Relaxed structures from a DFT study of interstitial He at the C core of the 90° Shockley partial in SiC (F-43m)

They can include metastable forms and reference structures, such as a clean host or a free molecule. Learned potentials proposed many of the starting structures, and made any amorphous part.

The defect in the perfect supercell (C288HeSi288, charge +2), relaxed in r2SCAN:
577
Lattice="16.0065 -15.0911 0 16.0065 15.0911 0 0 0 12.3218" pbc="T T T"
C 16.005 -13.202 0.002
Si 17.784 -12.574 0.001
C 12.446 -10.686 0.002
C 17.782 -10.688 0.002
Si 14.226 -10.058 0.001
Si 19.561 -10.059 0.001
C 8.89 -8.171 0.002
C 14.225 -8.172 0.002
C 19.559 -8.173 0.002
Si 10.668 -7.543 0.001
Si 16.003 -7.544 0.001
Si 21.338 -7.544 0.001
C 10.668 -5.657 0.002
C 16.003 -5.658 0.002
C 21.335 -5.658 0.003
Si 7.113 -5.028 0.001
Si 12.447 -5.029 0.001
Si 17.781 -5.029 0.001
Si 23.112 -5.028 0.005
C 7.113 -3.142 0.002
C 12.447 -3.143 0.002
C 17.779 -3.143 0.002
C 23.107 -3.141 0.008
C 28.461 -3.142 0.011
Si 3.559 -2.513 0.002
Si 8.892 -2.514 0.001
Si 14.225 -2.514 0.001
Si 19.557 -2.513 0.002
Si 24.883 -2.503 0.02
C 3.557 -0.627 0.002
C 8.891 -0.628 0.002
C 14.226 -0.629 0.002
C 19.559 -0.627 0.002
C 24.891 -0.618 0.007
C 30.234 -0.626 0.002
Si 0 0.003 0.001
Si 5.335 0.002 0.001
Si 10.67 0 0.001
Si 16.004 0.001 0.001
Si 21.337 0.004 0.002
Si 26.672 0.008 0.004
C 5.334 1.888 0.002
C 10.67 1.886 0.002
C 16.004 1.887 0.002
C 21.338 1.89 0.002
C 26.673 1.893 0.003
Si 7.113 2.516 0.001
Si 12.449 2.513 0.002
Si 17.782 2.517 0.001
Si 23.116 2.521 0.002
Si 28.454 2.519 0.001
C 7.112 4.402 0.002
C 12.449 4.398 0.004
C 17.783 4.403 0.002
C 23.117 4.406 0.002
Si 8.891 5.029 0.001
Si 14.227 5.029 0.002
Si 19.561 5.033 0.001
Si 24.896 5.035 0.001
C 8.89 6.916 0.002
C 14.228 6.915 0.004
C 19.562 6.919 0.002
Si 10.671 7.541 0.003
Si 16.006 7.546 0.002
Si 21.34 7.549 0.001
C 10.67 9.427 0.011
C 16.009 9.433 0.004
C 21.341 9.434 0.002
Si 12.449 10.062 0.002
Si 17.787 10.063 0.002
C 17.788 11.949 0.004
Si 14.233 12.579 0.003
Si 15.115 -12.574 1.541
C 15.114 -10.688 1.542
C 20.45 -10.688 1.542
Si 11.557 -10.057 1.541
Si 16.893 -10.059 1.541
C 11.557 -8.172 1.542
C 16.892 -8.173 1.542
C 22.228 -8.173 1.542
Si 8.001 -7.542 1.541
Si 13.336 -7.543 1.541
Si 18.671 -7.544 1.541
Si 24.008 -7.544 1.541
C 8.001 -5.657 1.542
C 13.335 -5.658 1.542
C 18.669 -5.658 1.542
C 24.006 -5.657 1.543
Si 9.78 -5.028 1.541
Si 15.114 -5.029 1.541
Si 20.446 -5.028 1.542
Si 25.785 -5.028 1.545
C 4.447 -3.142 1.542
C 9.78 -3.143 1.542
C 15.113 -3.143 1.542
C 20.444 -3.142 1.543
C 25.783 -3.141 1.549
Si 6.225 -2.513 1.542
Si 11.558 -2.514 1.541
Si 16.891 -2.514 1.541
Si 22.221 -2.511 1.544
Si 27.564 -2.512 1.545
C 0.889 -0.627 1.542
C 6.224 -0.627 1.542
C 11.559 -0.629 1.542
C 16.892 -0.628 1.542
C 22.225 -0.624 1.543
C 27.563 -0.626 1.542
Si 2.668 0.002 1.541
Si 8.003 0.001 1.541
Si 13.337 0 1.541
Si 18.67 0.003 1.541
Si 24.003 0.009 1.544
Si 29.343 0.003 1.541
C 2.666 1.888 1.542
C 8.002 1.887 1.542
C 13.338 1.885 1.542
C 18.671 1.889 1.542
C 24.004 1.894 1.543
C 29.342 1.889 1.542
Si 4.445 2.517 1.541
Si 9.781 2.515 1.541
Si 15.116 2.515 1.541
Si 20.449 2.519 1.541
Si 25.784 2.521 1.542
C 9.78 4.401 1.542
C 15.117 4.401 1.542
C 20.45 4.405 1.542
C 25.785 4.406 1.542
Si 6.223 5.032 1.541
Si 11.56 5.029 1.542
Si 16.895 5.032 1.541
Si 22.228 5.035 1.541
C 11.56 6.914 1.543
C 16.895 6.918 1.542
C 22.229 6.92 1.542
Si 13.339 7.545 1.542
Si 18.674 7.548 1.541
C 13.339 9.432 1.542
C 18.675 9.434 1.543
Si 15.118 10.062 1.542
Si 20.453 10.063 1.542
C 15.12 11.949 1.543
Si 16.898 12.578 1.542
Si 16.006 -15.089 3.081
C 16.004 -13.203 3.082
Si 17.783 -12.574 3.081
C 12.446 -10.687 3.082
C 17.782 -10.688 3.082
Si 14.225 -10.059 3.081
Si 19.561 -10.059 3.081
C 8.889 -8.171 3.082
C 14.224 -8.173 3.082
C 19.56 -8.173 3.082
Si 10.668 -7.543 3.081
Si 16.003 -7.544 3.081
Si 21.339 -7.544 3.081
C 10.668 -5.657 3.082
C 16.002 -5.658 3.082
C 21.337 -5.657 3.082
Si 7.113 -5.028 3.081
Si 12.447 -5.029 3.081
Si 17.78 -5.029 3.081
Si 23.116 -5.027 3.081
C 7.114 -3.142 3.082
C 12.447 -3.143 3.082
C 17.778 -3.143 3.082
C 23.114 -3.141 3.082
C 28.455 -3.143 3.082
Si 3.558 -2.513 3.081
Si 8.892 -2.514 3.081
Si 14.225 -2.514 3.081
Si 19.555 -2.512 3.081
Si 24.894 -2.511 3.081
C 3.557 -0.627 3.082
C 8.891 -0.628 3.082
C 14.226 -0.629 3.082
C 19.558 -0.626 3.082
C 24.893 -0.624 3.082
C 30.233 -0.627 3.082
Si 5.335 0.002 3.081
Si 10.67 0.001 3.081
Si 16.004 0.001 3.081
Si 21.336 0.005 3.081
Si 26.673 0.004 3.081
C 5.334 1.888 3.082
C 10.67 1.886 3.082
C 16.005 1.886 3.082
C 21.337 1.891 3.082
C 26.674 1.89 3.082
Si 7.113 2.517 3.081
Si 12.449 2.514 3.081
Si 17.782 2.517 3.081
Si 23.115 2.522 3.081
Si 28.453 2.518 3.081
C 7.112 4.403 3.082
C 12.449 4.4 3.082
C 17.783 4.403 3.082
C 23.116 4.407 3.082
Si 8.891 5.031 3.081
Si 14.228 5.03 3.081
Si 19.561 5.033 3.081
Si 24.896 5.035 3.081
C 8.891 6.918 3.082
C 14.228 6.917 3.082
C 19.562 6.919 3.082
Si 10.67 7.545 3.081
Si 16.006 7.547 3.081
Si 21.34 7.549 3.081
C 10.669 9.432 3.082
C 16.007 9.433 3.082
C 21.341 9.434 3.082
Si 12.449 10.062 3.081
Si 17.786 10.063 3.081
C 17.787 11.949 3.082
Si 14.228 12.578 3.081
Si 15.115 -12.574 4.622
C 15.114 -10.688 4.622
C 20.45 -10.688 4.622
Si 11.557 -10.057 4.622
Si 16.893 -10.059 4.622
C 11.557 -8.172 4.622
C 16.892 -8.173 4.622
C 22.228 -8.173 4.622
Si 8.001 -7.542 4.622
Si 13.336 -7.543 4.622
Si 18.671 -7.544 4.621
Si 24.008 -7.544 4.621
C 8.001 -5.657 4.622
C 13.335 -5.658 4.622
C 18.669 -5.658 4.622
C 24.006 -5.657 4.621
Si 9.78 -5.028 4.622
Si 15.114 -5.029 4.622
Si 20.446 -5.028 4.62
Si 25.785 -5.028 4.617
C 4.447 -3.142 4.622
C 9.78 -3.143 4.622
C 15.113 -3.143 4.622
C 20.444 -3.142 4.621
C 25.783 -3.141 4.615
Si 6.225 -2.513 4.622
Si 11.558 -2.514 4.622
Si 16.891 -2.514 4.622
Si 22.221 -2.511 4.619
Si 27.564 -2.512 4.617
C 0.889 -0.627 4.622
C 6.224 -0.627 4.622
C 11.559 -0.629 4.622
C 16.892 -0.628 4.622
C 22.225 -0.624 4.621
C 27.563 -0.626 4.622
Si 2.668 0.002 4.622
Si 8.003 0.001 4.622
Si 13.337 0 4.622
Si 18.67 0.003 4.622
Si 24.003 0.009 4.619
Si 29.343 0.003 4.622
C 2.666 1.888 4.622
C 8.002 1.887 4.622
C 13.338 1.885 4.622
C 18.671 1.889 4.622
C 24.004 1.894 4.621
C 29.342 1.889 4.622
Si 4.445 2.517 4.622
Si 9.781 2.515 4.622
Si 15.116 2.515 4.621
Si 20.449 2.519 4.622
Si 25.784 2.521 4.621
C 9.78 4.401 4.622
C 15.117 4.401 4.622
C 20.45 4.405 4.623
C 25.784 4.406 4.622
Si 6.223 5.032 4.622
Si 11.56 5.029 4.621
Si 16.895 5.032 4.621
Si 22.228 5.035 4.622
C 11.56 6.914 4.621
C 16.895 6.918 4.622
C 22.229 6.92 4.623
Si 13.339 7.545 4.621
Si 18.674 7.548 4.622
C 13.339 9.432 4.622
C 18.675 9.434 4.622
Si 15.118 10.062 4.621
Si 20.453 10.063 4.621
C 15.12 11.948 4.621
Si 16.898 12.578 4.621
Si 24.883 -2.503 6.142
C 16.005 -13.202 6.162
Si 17.784 -12.574 6.162
C 12.446 -10.686 6.162
C 17.782 -10.688 6.162
Si 14.226 -10.058 6.162
Si 19.561 -10.059 6.162
C 8.89 -8.171 6.163
C 14.225 -8.172 6.162
C 19.559 -8.173 6.162
Si 10.668 -7.543 6.162
Si 16.003 -7.544 6.162
Si 21.338 -7.544 6.161
C 10.668 -5.657 6.163
C 16.002 -5.658 6.162
C 21.335 -5.658 6.161
Si 7.113 -5.028 6.162
Si 12.447 -5.029 6.162
Si 17.781 -5.029 6.162
Si 23.112 -5.028 6.158
C 7.113 -3.142 6.163
C 12.447 -3.143 6.163
C 17.779 -3.143 6.162
C 23.107 -3.141 6.156
C 28.461 -3.142 6.153
Si 3.559 -2.513 6.161
Si 8.892 -2.514 6.162
Si 14.225 -2.514 6.162
Si 19.557 -2.513 6.161
C 3.557 -0.627 6.162
C 8.891 -0.628 6.162
C 14.226 -0.629 6.163
C 19.559 -0.627 6.162
C 24.891 -0.618 6.156
C 30.234 -0.626 6.162
Si 0 0.003 6.162
Si 5.335 0.002 6.162
Si 10.67 0 6.162
Si 16.004 0.001 6.162
Si 21.337 0.004 6.161
Si 26.672 0.008 6.158
C 5.334 1.888 6.162
C 10.67 1.886 6.162
C 16.004 1.887 6.163
C 21.338 1.89 6.162
C 26.674 1.893 6.161
Si 7.113 2.516 6.162
Si 12.449 2.513 6.161
Si 17.782 2.517 6.162
Si 23.116 2.521 6.161
Si 28.454 2.519 6.161
C 7.112 4.402 6.162
C 12.449 4.398 6.161
C 17.783 4.403 6.163
C 23.117 4.406 6.162
Si 8.891 5.029 6.162
Si 14.227 5.029 6.161
Si 19.561 5.033 6.162
Si 24.896 5.034 6.162
C 8.89 6.916 6.162
C 14.228 6.915 6.161
C 19.562 6.919 6.163
Si 10.671 7.54 6.159
Si 16.006 7.547 6.161
Si 21.34 7.549 6.162
C 10.67 9.427 6.153
C 16.009 9.433 6.161
C 21.341 9.434 6.163
Si 12.449 10.062 6.161
Si 17.787 10.063 6.161
C 17.788 11.949 6.161
Si 14.233 12.579 6.16
Si 15.117 -12.571 7.702
C 15.115 -10.686 7.703
C 20.45 -10.689 7.702
Si 11.558 -10.057 7.702
Si 16.894 -10.058 7.702
C 11.557 -8.172 7.703
C 16.892 -8.172 7.703
C 22.226 -8.176 7.702
Si 8.001 -7.543 7.702
Si 13.336 -7.543 7.702
Si 18.671 -7.544 7.702
C 8.001 -5.657 7.703
C 13.335 -5.658 7.703
C 18.669 -5.658 7.703
C 23.996 -5.664 7.698
Si 9.78 -5.028 7.702
Si 15.114 -5.029 7.702
Si 20.448 -5.028 7.702
Si 25.772 -5.048 7.679
C 4.446 -3.142 7.703
C 9.78 -3.143 7.703
C 15.114 -3.143 7.703
C 20.445 -3.142 7.702
C 25.76 -3.125 7.662
Si 6.225 -2.513 7.702
Si 11.558 -2.514 7.702
Si 16.892 -2.514 7.702
Si 22.221 -2.512 7.698
Si 27.578 -2.494 7.679
C 0.891 -0.626 7.702
C 6.224 -0.628 7.703
C 11.558 -0.629 7.703
C 16.892 -0.628 7.703
C 22.226 -0.625 7.702
C 27.567 -0.615 7.699
Si 2.669 0.003 7.702
Si 8.002 0.001 7.702
Si 13.337 0 7.702
Si 18.671 0.002 7.702
Si 24.004 0.008 7.698
Si 29.348 0.008 7.702
C 2.667 1.889 7.703
C 8.001 1.886 7.703
C 13.337 1.886 7.703
C 18.671 1.888 7.703
C 24.005 1.893 7.702
C 29.344 1.892 7.702
Si 4.445 2.517 7.702
Si 9.78 2.514 7.702
Si 15.115 2.516 7.702
Si 20.45 2.518 7.702
Si 25.785 2.52 7.702
C 9.78 4.399 7.702
C 15.116 4.402 7.703
C 20.45 4.404 7.703
C 25.785 4.406 7.703
Si 6.222 5.03 7.702
Si 11.56 5.025 7.699
Si 16.894 5.032 7.702
Si 22.228 5.034 7.702
C 11.561 6.907 7.698
C 16.894 6.918 7.703
C 22.229 6.92 7.703
Si 7.998 7.541 7.702
Si 13.339 7.54 7.699
Si 18.673 7.548 7.702
C 13.346 9.427 7.697
C 18.674 9.434 7.703
Si 15.123 10.063 7.7
Si 20.452 10.063 7.702
C 15.127 11.95 7.698
Si 16.902 12.579 7.7
Si 16.01 -15.084 9.242
C 16.007 -13.199 9.243
Si 17.785 -12.572 9.242
C 12.447 -10.686 9.243
C 17.783 -10.687 9.243
Si 14.226 -10.058 9.242
Si 19.561 -10.059 9.242
C 8.89 -8.171 9.243
C 14.225 -8.172 9.243
C 19.56 -8.173 9.243
Si 10.668 -7.543 9.242
Si 16.004 -7.543 9.242
Si 21.338 -7.545 9.242
C 10.668 -5.657 9.243
C 16.003 -5.658 9.243
C 21.337 -5.658 9.243
Si 7.113 -5.028 9.242
Si 12.447 -5.029 9.242
Si 17.781 -5.029 9.242
Si 23.115 -5.029 9.242
He 26.676 -3.771 9.242
C 7.113 -3.142 9.243
C 12.447 -3.143 9.243
C 17.78 -3.143 9.243
C 23.104 -3.141 9.243
C 28.502 -3.125 9.243
Si 3.558 -2.513 9.242
Si 8.891 -2.514 9.242
Si 14.225 -2.514 9.242
Si 19.558 -2.513 9.242
Si 24.869 -2.494 9.242
C 3.557 -0.627 9.243
C 8.891 -0.628 9.243
C 14.226 -0.628 9.243
C 19.559 -0.627 9.243
C 24.89 -0.614 9.243
C 30.241 -0.618 9.243
Si 5.335 0.001 9.242
Si 10.67 0 9.242
Si 16.004 0.001 9.242
Si 21.338 0.003 9.242
Si 26.675 0.006 9.242
C 5.333 1.887 9.243
C 10.669 1.886 9.243
C 16.004 1.887 9.243
C 21.338 1.889 9.243
C 26.674 1.891 9.243
Si 7.112 2.514 9.242
Si 12.448 2.514 9.242
Si 17.782 2.517 9.242
Si 23.117 2.52 9.242
Si 28.454 2.519 9.242
C 7.109 4.399 9.243
C 12.448 4.399 9.243
C 17.783 4.403 9.243
C 23.117 4.406 9.243
Si 8.888 5.025 9.242
Si 14.227 5.029 9.242
Si 19.561 5.033 9.242
Si 24.896 5.034 9.242
C 8.885 6.907 9.243
C 14.227 6.916 9.243
C 19.561 6.919 9.243
Si 10.669 7.52 9.242
Si 16.006 7.547 9.242
Si 21.34 7.549 9.242
C 10.668 9.382 9.243
C 16.007 9.433 9.243
C 21.34 9.434 9.243
Si 12.475 10.043 9.242
Si 17.786 10.063 9.242
C 17.787 11.949 9.243
Si 14.252 12.587 9.242
Si 15.117 -12.572 10.783
C 15.115 -10.686 10.783
C 20.45 -10.689 10.783
Si 11.558 -10.057 10.783
Si 16.894 -10.058 10.783
C 11.557 -8.172 10.783
C 16.892 -8.172 10.783
C 22.226 -8.176 10.784
Si 8.001 -7.542 10.783
Si 13.336 -7.543 10.783
Si 18.671 -7.544 10.783
C 8.001 -5.657 10.783
C 13.335 -5.658 10.783
C 18.669 -5.658 10.783
C 23.996 -5.664 10.787
Si 9.78 -5.028 10.783
Si 15.114 -5.029 10.783
Si 20.448 -5.029 10.783
Si 25.772 -5.048 10.805
C 4.446 -3.142 10.784
C 9.78 -3.143 10.783
C 15.114 -3.143 10.783
C 20.445 -3.142 10.784
C 25.761 -3.125 10.823
Si 6.225 -2.513 10.783
Si 11.558 -2.514 10.783
Si 16.892 -2.514 10.782
Si 22.222 -2.512 10.786
Si 27.578 -2.494 10.805
C 0.89 -0.626 10.784
C 6.224 -0.628 10.783
C 11.558 -0.629 10.783
C 16.892 -0.628 10.783
C 22.226 -0.625 10.784
C 27.567 -0.615 10.787
Si 2.668 0.003 10.783
Si 8.002 0.001 10.783
Si 13.337 0 10.783
Si 18.671 0.002 10.782
Si 24.004 0.009 10.786
Si 29.348 0.007 10.783
C 2.667 1.888 10.783
C 8.001 1.886 10.783
C 13.337 1.886 10.784
C 18.671 1.888 10.783
C 24.005 1.893 10.784
C 29.344 1.892 10.784
Si 4.445 2.517 10.783
Si 9.78 2.514 10.783
Si 15.115 2.516 10.783
Si 20.45 2.518 10.782
Si 25.785 2.52 10.783
C 9.78 4.399 10.784
C 15.116 4.402 10.784
C 20.45 4.404 10.783
C 25.785 4.406 10.783
Si 6.222 5.03 10.783
Si 11.56 5.024 10.785
Si 16.894 5.032 10.783
Si 22.228 5.034 10.783
C 11.561 6.907 10.787
C 16.894 6.918 10.783
C 22.229 6.92 10.783
Si 7.998 7.541 10.783
Si 13.339 7.54 10.785
Si 18.673 7.548 10.783
C 13.346 9.427 10.789
C 18.674 9.434 10.784
Si 15.123 10.063 10.785
Si 20.452 10.063 10.783
C 15.127 11.95 10.788
Si 16.902 12.579 10.785
